## freestanding HfO2 membrane with (101) faces and 6 cation layers, derived from the tetragonal P42/nmc polymorph, bare surfaces, 1 × 2 lateral supercell, indices for lattice parameters 3.6, 3.6 and 5.2 Å
r²SCAN+rVV10 results
remark: not checked against measurements; it may have no barrier to the lower form; only metastable
mean bond length in cation layer 1 (counted from the surface, mean of both faces): 2.126 Å
mean bond length in cation layer 2 (counted from the surface, mean of both faces): 2.140 Å
mean bond length in cation layer 3 (counted from the surface, mean of both faces): 2.143 Å

## reduced-density amorphous InGaZnO4 (ρ = 5.53 g cm⁻³), O atom (bonded to 3 In and 1 Zn at 2.07 to 2.32 Å), undefected host, quenched structure no. 1
HSE06 on r²SCAN geometries results
remark: such values missed their lab check; a learned potential made the glass
quadrupole coupling C_Q of ¹⁷O: 3.13 MHz

## a-SiO2 slab with 4.1 surface OH per nm², reaction SiMe2(nBu)(NMe2) → SiC8H21N(H)* (in which the surface's O-H bond parts, with what it took from the surface in brackets; SiMe2(nBu)(NMe2) = butyl(dimethylamino)dimethylsilane), 1.45 nm² surface unit cell
rev-vdW-DF2//r²SCAN+rVV10 results
remark: r2SCAN+rVV10 missed its lab check on barriers; one patch of a glass that a learned potential made; the saddle may be that of another motion; the slab has a lower form
activation barrier (from the adsorbed state): 0.46 eV
transition-state energy (relative to the separated reactants): -0.71 eV

## wurtzite GaN (space group P63mc), Li on Ga's site next to a vacancy of N, in its lowest form at each charge
DD-r²SCAN results
remark: its two charges lie on unlike sites or axes; not checked against measurements
transition level above valence band (+1/-1): 1.45 eV
pressure coefficient of the transition level's height above the valence band (+1/-1): -32 meV/GPa
pressure coefficient of the transition level's depth below the conduction band (+1/-1): 70 meV/GPa

## Mo (molybdenum) (space group Im-3m), relaxed [111] tensile loading at a fixed hydrostatic pressure of −2 GPa, stress and strain measured from equilibrium at that pressure
r²SCAN results
transverse strain (along [1-10], at 1% tensile strain): -0.3 %
transverse strain (along [1-10], at 2.5% tensile strain): -0.8 %
transverse strain (along [1-10], at 5% tensile strain): -1.6 %
transverse strain (along [1-10], at 7.5% tensile strain): -2.3 %
transverse strain (along [1-10], at 10% tensile strain): -3.0 %
transverse strain (along [1-10], at 12.5% tensile strain): -3.6 %

## O-doped Pd(100) (one substitutional dopant, site 3.9 Å below the surface), O does not stay on-site when relaxed
rev-vdW-DF2 results
remark: this method missed its lab check on pure metals
substitution energy (O taken from gaseous H2O minus H2, Pd returned to solid Pd): 3.32 eV

## hydrogen abstraction from H2O* by hfac* yielding OH* and Hhfac* on the (0001) face of ruthenium, Hhfac: hexafluoroacetylacetone (enol), hfac: hexafluoroacetylacetonate
harmonic transition-state theory on optB88-vdW//rev-vdW-DF2 results
remark: the same calculation in rev-vdW-DF2 missed its lab check on barriers; a lower minimum lies just before the saddle
log10 of the forward rate constant in s⁻¹ (200 °C, per site at unit coverages): 11.4
log10 of the forward rate constant in s⁻¹ (300 °C, per site at unit coverages): 11.4
log10 of the forward rate constant in s⁻¹ (400 °C, per site at unit coverages): 11.4

## 4H-carborundum, Ru_C, Wyckoff 2a site, 4-fold coordinated by Si, mean neighbour distance 1.89 Å
r²SCAN with HSE06 band edges results
remark: such peaks were too low in GaN
emission peak if radiative (electron capture at charge +1): 1.57 eV

## Si(100)-(2×1)-H phase with all dimers doubly occupied as H–Si–Si–H, band of the Ru-C stretch of CH bonded to two C and Ru (mixed with the motion of the slab's own bonds; Ru-Si stretch of Si bonded to Ru and four Si; the lower in wavenumber of 2 such; one mode per cell) at the reacting site after the step Si-H* + RuCp2 → Si-Ru(C5H5)* + CpH, 1.2 nm² supercell
GGA-PBEsol results
remark: the product may have lower forms
mean length of the stretching bonds: 2.208 Å

## the gas-phase reaction Pt(PF3)2 → Pt(PF3) + PF3
ωB97M(2)//PBE0-D3(BJ) results
remark: not checked against measurements
bond dissociation enthalpy at 298 K: 182.4 kJ/mol

## decomposition of adsorbed CCCC to adsorbed CCC and adsorbed atomic carbon on the Rh(211) surface
rev-vdW-DF2 results
remark: this method missed its lab check
activation barrier from the adsorbed reactant: 1.15 eV

## a-Al2O3 slab with 7.2 surface OH per nm², reaction O-[C6H15Si]* + MoCl5 → O-MoCl4* + [C6H15Si]Cl at a full inhibitor layer of butyl(dimethylamino)dimethylsilane (bound by SiMe2(nBu)(NMe2) + H* → SiC6H15* + C2H7N; 2.7 per nm²), 1.11 nm² surface unit cell
r²SCAN+rVV10 results
remark: an unconfirmed saddle; one patch of a glass that a learned potential made; the slab has a lower form
Bader charge of the reacting O atom at the transition state: -1.32 e
Bader charge of the reacting Si atom at the transition state: 2.86 e
Bader charge of the reacting Mo atom at the transition state: 2.21 e
Bader charge of the reacting Cl atom at the transition state: -0.58 e